First-principles data

We ran ωB97M-V/SMD//B3LYP-D4 on the aqueous cleavage of the B-N bond of B(OH)2-NHBH2 (a cluster model of boron nitride) by acid hydrolysis with H3O⁺ (3 added explicit waters, c(etchant) = 1 mol/L, along the associative path) (remark: this method missed its lab check; in ωB97M-V/SMD it lies below a neighboring minimum, so is no barrier from that side; probably too high, as the hydronium must stay beside the bond) and found that its free energy of the third transition state (B-N bond breaking with hydrogen transfer) with respect to the isolated reactants at 25 °C is 70.2 kJ/mol.
When the Si(OH)F₂-OSiH₃ + HF₂⁻ + NH₄⁺ reaction (aqueous, Si-O cleavage, SiO₂ cluster model) (extra explicit H2O: 3, etchant: 1 mol/L, preassociated, mechanism: associative) is calculated with LC-ωPBE-D3(BJ)/SMD//B3LYP-D4 (remark: this method missed its lab check; in ωB97M-V/SMD it lies below a neighboring minimum, so is no barrier from that side), the ΔG(separated reactants → TS3) at 25 °C with 2 H transfers in TS3 is 9.1 kJ/mol and the Gibbs free energy of the fourth transition state (H transfer) relative to the separated reactants at 25 °C is 9.1 kJ/mol.
We ran LC-ωPBE-D3(BJ)/SMD//B3LYP-D4 on the cleavage of the Si–N bond of the silicon nitride cluster model Si(OH)F₂-NHSiH₃ by H₃PO₄ in aqueous solution (3 added explicit waters, c(etchant) = 1 mol/L, along the associative path) (remark: this method missed its lab check; no saddle was found, so a constrained structure stands in for it) and found that its free energy at 25 °C of the third activated complex (cleavage of the Si-N bond) with the separated reactants taken as zero is 18.7 kJ/mol.
When the aqueous cleavage of the Si-N bond of Si(NH2)3-NHSiH3 (a cluster model of silicon nitride) by water (helped by NH4⁺) (3 added explicit waters, c(etchant) = 1 mol/L, along the associative path) is calculated with PBE0-D3(BJ)/SMD//B3LYP-D4 (remark: this method missed its lab check; in ωB97M-V/SMD it lies below a neighboring minimum, so is no barrier from that side), the free energy of the H-transfer transition state TS3 relative to the isolated reactants at 25 °C is -27.8 kJ/mol.